First-principles data

Crystal; System; Method; Outward z-displacement of H at time 2.15 fs [Å]; Outward z-displacement of H at time 4.98 fs [Å]; Outward z-displacement of H at time 9.26 fs [Å]; Outward z-displacement of H at time 15.41 fs [Å]
(100) silicon substrate, originally bare with buckled dimers in a p(2×2) pattern, that has taken up 0.8 × 10¹⁴ HF/cm²; recoil ejection of H from the surface, kick along the outward normal to the H atom, which has 1 H-Si bond to the surface and lies 0.07 Å below the highest atom, 1.18 nm² cell at 0 K, one trajectory after a recoil of 3.666 eV; r2SCAN molecular dynamics; 0.53; 1.05; 1.56; 2.06